Computed values

monoclinic WMoSe4 (tungsten molybdenum selenide) [#9]
functional: PBE+D3(BJ)
hole effective mass mh* harmonically averaged over directions: 0.869 m_e

Hg2Al3InTe8 [C2]
functional: PBE+D3(BJ)
hole effective mass mh* harmonically averaged over directions: 0.215 m_e

orthorhombic Rb2CaSnCl5Br [#38]
functional: SCAN
hole effective mass mh* harmonically averaged over directions: 0.447 m_e

orthorhombic Na2MgSeS [#24]
functional: PBEsol+D3(BJ)
remark: doubtful
hole effective mass mh* harmonically averaged over directions: 3.550 m_e

monoclinic Sc3AlIn2N6 (scandium aluminum indium nitride) [#8]
functional: PBEsol
remark: doubtful
hole effective mass mh* harmonically averaged over directions: 0.624 m_e

triclinic SnGeSi2O8 [#1]
functional: LAK
remark: doubtful
hole effective mass mh* harmonically averaged over directions: 3.284 m_e

monoclinic HfZrS4 (hafnium zirconium sulfide) [#12], 2D sheet, 2-layer slab
functional: PBE+D3(BJ)
hole effective mass mh* harmonically averaged over directions: 0.263 m_e

hexagonal MoSeTe [#186]
functional: rVV10
hole effective mass mh* harmonically averaged over directions: 1.137 m_e
Voigt–Reuss–Hill shear modulus: 29.06 GPa
isotropic Young's modulus in the Voigt–Reuss–Hill (VRH) scheme: 71.87 GPa
C11: 135.4 GPa
C12: 35.08 GPa

monoclinic In2GaAl2Sb5 (indium gallium aluminum antimonide) [#8]
functional: r2SCAN
hole effective mass mh* harmonically averaged over directions: 0.089 m_e

orthorhombic In2Ga3P5 (indium gallium phosphide) [#44]
functional: PBE
hole effective mass mh* harmonically averaged over directions: 0.175 m_e
Voigt–Reuss–Hill shear modulus: 41.34 GPa
isotropic Young's modulus in the Voigt–Reuss–Hill (VRH) scheme: 103.2 GPa

cubic K4BrCl3 [#229]
functional: revPBE
hole effective mass mh* harmonically averaged over directions: 1.187 m_e

rhombohedral YAgF4 (yttrium silver fluoride) [#166]
functional: LDA
remark: doubtful
hole effective mass mh* harmonically averaged over directions: 4.149 m_e

Ga2Al3P4As [Cm]
functional: revPBE
hole effective mass mh* harmonically averaged over directions: 0.280 m_e

rorisite (CaFCl)
functional: PBE
remark: doubtful
hole effective mass mh* harmonically averaged over directions: 6.983 m_e

monoclinic PbNiI4 (lead nickel iodide) [#12], 2D sheet, 1 ML
functional: LDA
hole effective mass mh* harmonically averaged over directions: 0.710 m_e
largest local spin magnetic moment μ_spin: 1.185 μB

monoclinic InGaSe2 (indium gallium selenide) [#8], 2D sheet, 3-layer slab
functional: PBE+D3(BJ)
hole effective mass mh* harmonically averaged over directions: 1.893 m_e

Y2Zr2O7 pyrochlore
functional: LAK
remark: doubtful
hole effective mass mh* harmonically averaged over directions: 1.276 m_e

cubic K4MgNi3F12 (potassium magnesium nickel fluoride) [#229]
functional: PBEsol
remark: not the ground state
hole effective mass mh* harmonically averaged over directions: 1.220 m_e
largest local spin magnetic moment μ_spin: 1.726 μB
mixing energy relative to KNiF3 and KMgF3 in the Pm-3m structure: -4.412 meV per atom

rhombohedral In2ScGaO6 (indium scandium gallium oxide) [#146]
functional: PBE
remark: doubtful
hole effective mass mh* harmonically averaged over directions: 1.950 m_e

rhombohedral WS2, 2D sheet, 2-layer slab
functional: r2SCAN+D3(BJ)
hole effective mass mh* harmonically averaged over directions: 0.945 m_e

monoclinic GeSn2N4 [#11]
functional: r2SCAN
remark: doubtful: two programs disagree under PBEsol
hole effective mass mh* harmonically averaged over directions: 4.771 m_e

triclinic SbI3Cl3F5 [#1]
functional: PBEsol+D3
remark: doubtful
hole effective mass mh* harmonically averaged over directions: 5.342 m_e

rhombohedral InGaC3N6 [#161]
functional: rev-vdW-DF2
hole effective mass mh* harmonically averaged over directions: 1.948 m_e

WMoS2Se2 [Pm]
functional: LDA
hole effective mass mh* harmonically averaged over directions: 0.818 m_e

BeZn2S3 [P3m1]
functional: rSCAN
hole effective mass mh* harmonically averaged over directions: 0.463 m_e

monoclinic Ge5STe4 [#8]
functional: PBE
hole effective mass mh* harmonically averaged over directions: 0.257 m_e

monoclinic AsPS3 [#14]
functional: r2SCAN+D4
hole effective mass mh* harmonically averaged over directions: 1.145 m_e

triclinic In3GaSe4 (indium gallium selenide) [#1]
functional: PBE+D3(BJ)
hole effective mass mh* harmonically averaged over directions: 0.236 m_e

orthorhombic Sn3MgO4 (tin magnesium oxide) [#38], 2D sheet, 1 ML
functional: PBE+D3(BJ)
remark: doubtful
hole effective mass mh* harmonically averaged over directions: 8.890 m_e

tetragonal CdInGaSe4 (cadmium indium gallium selenide) [#82]
functional: LDA
hole effective mass mh* harmonically averaged over directions: 0.214 m_e

rhombohedral InGaS2 (indium gallium sulfide) [#160]
functional: PBE+D3(BJ)
hole effective mass mh* harmonically averaged over directions: 0.296 m_e
Voigt–Reuss–Hill shear modulus: 18.81 GPa
isotropic Young's modulus in the Voigt–Reuss–Hill (VRH) scheme: 47.20 GPa
C11: 89.95 GPa
C12: 25.77 GPa

rhombohedral Al3InAsSb3 [#160]
functional: PBEsol
hole effective mass mh* harmonically averaged over directions: 0.154 m_e
Voigt–Reuss–Hill shear modulus: 28.25 GPa
isotropic Young's modulus in the Voigt–Reuss–Hill (VRH) scheme: 72.24 GPa
highest Gamma-point phonon wavenumber of the calculated cell: 329.5 cm^-1
mixing energy relative to In4AsSb3 and Al4AsSb3 in the P-43m structure: 6.452 meV per atom
ν (Hill average): 0.279